Simulation summary

When Co4Ga in I4/m is calculated with DFT (PBEsol), the mean atomic volume is 11 A^3/atom.
When BaIn2S2Se2 in Cccm is calculated with HSE06 hybrid DFT, the unit-cell edge length a is 6.703 angstrom, the b-axis length is 11.32 angstrom and the lattice parameter c is 11.23 angstrom.
We ran DFT (PBEsol) on a (0001)-oriented hcp Hf surface in P63/mmc (7.5 Å film) and found that its electron work function is 4.4 eV. In the lab, Hf (P63/mmc) shows a work function of 3.9 eV (commercially pure, 0.2-3% Zr).
When a tungsten-for-niobium substitution (W_Nb) in NbAu in Cmme (1 in 16) is calculated with GAM, the average DOS within approximately ±0.4 eV of the Fermi level is 0.663 states/eV per atom.
We ran DFT (PBEsol) on CoGe in Pnma and found that its mean atomic volume is 13 A^3/atom.
When a (001)-oriented Ta2RuSi2 surface in C2/m (7.9 Å film) is calculated with DFT (PBEsol), the average DOS within approximately ±0.2 eV of the Fermi level is 0.886 states/eV per atom.
We ran SevenNet-l3i5 (machine-learned potential) on CrMo3C2N2 in P3m1 (remark: without LO-TO splitting) and found that its maximum zone-center phonon frequency (no LO-TO splitting) is 726 1/cm.
When Ru2Rh3Pt2 in C2/m is calculated with r2SCAN meta-GGA, the mean nearest-neighbour (NN) distance of ruthenium for a coordination number of 12 is 2.700 angstrom.